Calculated properties

Crystal, Space group, Case, Functional, Remark, Result
the gas-phase reaction LaCl2(OtBu) → LaCl2 + OtBu, -, -, a collision-limit estimate on CCSD(T)//PBE0-D3(BJ), not checked against measurements, upper bound on log10(k∞/s⁻¹) at 200 °C -36.7; upper bound on log10(k∞/s⁻¹) at 300 °C -27.0; upper bound on log10(k∞/s⁻¹) at 400 °C -20.1
C54-titanium disilicide, -, "titanium-vacancy-assisted migration of titanium-site gallium, path: the lowest for long-range travel along one line", DFT (PBEsol), not checked against measurements, migration barrier 3.81 eV; activation volume for migration (positive when the barrier increases with pressure) 10.6 Å3; strain derivative of the migration barrier for biaxial strain in the (001) plane (tensile positive) -141 meV/%; slope of the hopping barrier versus tensile strain for uniaxial loading along [100] -18 meV/%
α-cristobalite SiO2(101) with 4.9 single silanols per nm², -, "N atom (in C6H21HfN3O4Ta; bonded to 2 C and Hf; one of 3 alike) of the adsorbed product of the step Ta-O-H* + Hf(NMe2)4 → Ta-O-Hf(NMe2)3* + HNMe2 (earlier: TaCl5 binds at O-H and loses Cl as HCl, then H2O replaces the grafted group's Cl with OH, releasing HCl (four times)), coverage 0.61 per nm²", PBEsol ΔSCF on r²SCAN+rVV10 geometries, "its lab check passed, but had no case like this; the product may have lower forms", "N 1s binding energy (referenced to the vacuum level of the adsorbate-free surface, calibrated to one measured line) 403.25 eV"
monoclinic hafnium dioxide, -, "pair made of a lanthanum dopant on a hafnium site and an oxygen-site vacancy, charge +1, on the O site with 3 Hf at 2.04 to 2.14 Å", DFT (r2SCAN), such values missed their lab check, O 1s binding energy shift relative to defect-free bulk in the initial-state approximation (single atom 4.7 Å from the defect centre) 0.41 eV; O 1s binding energy shift relative to defect-free bulk in the initial-state approximation (single atom 5.0 Å from the defect centre) 0.72 eV
B2* dissociation to 2 B* on Ru(10-15), -, -, rev-vdW-DF2, not checked against measurements, ΔE_rxn (species adsorbed separately) -0.84 eV
SiH(GeH3)F–H in an aqueous environment, -, before any attack on the bond shown by the dash, B3LYP-D4/C-PCM, -, distance between the central Si and the leaving H 1.482 Å
"aqueous cleavage of the Si-C bond of Si(OH)3-CH2OH (a cluster model of a low-k film, as made or after a plasma) by HF2⁻", -, "3 further explicit waters, etchant at 1 mol/L, associative path", B3LYP-D4/C-PCM, "this method missed its lab check; B3LYP-D4 and ωB97M-V disagree, so the saddle may be misplaced", free energy rise between the two structures that determine the ωB97M-V barrier (25 °C) 167.4 kJ mol⁻¹
the reaction iPr-amd* + CH3OH* → HiPr-amd* + CH3O* on Co(0001), -, "HiPr-amd: N,N'-diisopropylacetamidine, iPr-amd: N,N'-diisopropylacetamidinate", harmonic transition-state theory on RPBE//rev-vdW-DF2, -, "lg(kf/s⁻¹) at 200 °C, site-normalised, unit coverages 4.4; lg(kf/s⁻¹) at 300 °C, site-normalised, unit coverages 5.7; lg(kf/s⁻¹) at 400 °C, site-normalised, unit coverages 6.6; log10 of the backward rate constant in site⁻¹ s⁻¹ at 300 °C and unit coverages 7.9"
gaseous SnH2(vinyl)⁻, -, "singlet, anion of: dihydrido(vinyl)tin", ωB97X-D3(BJ), -, distance from central Sn to ligand H 1.796 Å; distance from central Sn to ligand C 2.216 Å; C–Sn–H interatomic angle 94 °; H-Sn-H bond angle 92 °
β-Si3N4(0001) with surface densities of 6.0 nm⁻² for NH2 and 6.0 nm⁻² for NH, -, "band of the antisymmetric N-H stretch of weakly hydrogen-bonded NH2 bonded to Si (one mode per cell) at the reacting site after the step N-MoCl4* + NH3 → N-MoCl3(NH2)* + HCl (earlier: MoCl5 binds at N-H and loses Cl as HCl; one surface proton had also moved), 1.5 nm² cell", r²SCAN+rVV10, not checked against measurements; the product may have lower forms, infrared intensity per cell for polarization perpendicular to the surface 6.0 km/mol
O-site N dopant in amorphous InGaZnO (In/Ga/Zn = 1/4/1), -, "at an O site originally bonded to Ga at 1.85 Å, Ga at 1.91 Å, Ga at 2.01 Å, Fermi level at the conduction band minimum, against ½N2 and ½O2", hybrid DFT (HSE06), "a learned potential made the glass; not checked against measurements, and a related check on crystals missed; one site in one model", "defect formation energy, q = +1 4.71 eV; defect formation energy, q = -1 3.49 eV"
NH2⁻ + W(NH2) fragmentation channel in DEA to gaseous W(NH2)2, -, -, ωB97M-V//ωB97X-D3(BJ), not checked against measurements; a ground state's spin is unsure, thermochemical onset at 0 K 3.17 eV
Ni2Ge (dinickel germanide), P63/mmc, r2SCAN structure, LAK + Boltzmann transport with a constant relaxation time, the same calculation in r2SCAN missed its lab check on Hall coefficients for a constant mean free path; the lattice has imaginary phonons at 295 K in one or more functionals, "low-field ordinary Hall constant at 295 K for a field applied along the a direction (positive if hole-like) 0.359 ×10⁻¹⁰ m³/C; low-field ordinary Hall coefficient RH at 295 K for B ∥ c 1.96 ×10⁻¹⁰ m³/C; orientation-averaged normal Hall coefficient at 295 K (low field, negative for n-type conduction) 0.892 ×10⁻¹⁰ m³/C"
a-InGaZnO4 functionalized with OH at 6.9 groups/nm², -, "C atom (bonded to 3 H and C) of intact adsorbed acetic acid, coverage 0.86 per nm²", r²SCAN ΔSCF on r²SCAN+rVV10 geometries, "its lab check passed, but had no case like this; one small patch, and a learned potential made the glass; the surface is metastable, as it has a lower form", "C 1s binding energy (referenced to the vacuum level of the adsorbate-free surface, calibrated to one measured line) 290.56 eV"
the reaction MoCl4(g) + 3 SiH3N(CH3)2(g) → MoSi2(s) + SiCl4(g) + 3 CH3NCH2(g) + 6 H2(g), -, -, RPBE//rev-vdW-DF2, "this method missed its lab check, putting depositions too far uphill", reaction energy (electronic) 0.11 eV; reaction free energy at 200 °C with each gas at 1 bar -3.72 eV; reaction free energy at 300 °C with each gas at 1 bar -4.38 eV; reaction free energy at 400 °C with each gas at 1 bar -5.04 eV
cassiterite (stannic oxide), -, "arsenic dopant on a tin site, charge +1", DFT (PBEsol), -, As–O interatomic distance (4 closest O neighbours) 1.89 Å; longitudinal force constant ΦL(As–O) for the 4 O atoms nearest to As 4.4 eV/Å²; distance from As to each of its 5th through 6th closest O neighbors 1.91 Å; radial spring constant between arsenic and the 5th to 6th closest oxygen atoms 3.1 eV/Å²